Formula & Theory & Remark & d-band center ε$_{d}$ (top-layer Cr, vs. E$_{F}$) [eV] \\
\hline
Cr-alloyed Al(111), with a top-layer Cr fraction of 0.25 & DFT-PBEsol & the added element's arrangement is assumed & 0.24 \\